First-principles data

Formula, Symmetry, Method, Remark, E_form [eV/atom]
ordered CaSnAs0.5P0.5, "P4mm, #99", DFT-HSE06, doubtful: it includes the strain energy of another functional's geometry, -0.8
HfPt5Al, P4/mmm, DFT-PBEsol, -, -0.9